Calculated properties

When P2Se6Sr2 in R-3 is calculated with r2SCAN+rVV10, the exfoliation energy is 14.6 meV/Å², the exfoliation energy is 61 meV/atom, the layer ionisation energy is 6.20 eV and the layer electron affinity is 3.42 eV.
We ran r2SCAN with HSE06 band edges on the point defect Li_Cd in CCdN2 in R-3m (host decomposition products as atomic reservoirs) and found that its formation energy with Fermi level in mid gap is 0.31 eV.
When the point defect O_i in BaBi2O4 in C2/m is calculated with r2SCAN+rVV10 with HSE06 band edges (remark: further charges may be stable), the zero phonon line (hole capture at charge -1) is 1.92 eV, the relaxation energy (hole capture at charge -1) is 0.90 eV, the mean phonon energy (hole capture at charge -1) is 49 meV, the lower bound on the Huang Rhys factor (hole capture at charge -1) is 18.1, the classical barrier to nonradiative capture (hole capture at charge -1) is 0.30 eV and the emission peak if radiative (hole capture at charge -1) is 1.03 eV.
When MoN2Na4O2(011) in P-1 (top layer Na, then Na and N, from the bulk band edges) is calculated with r²SCAN, the ionization potential is 3.45 eV.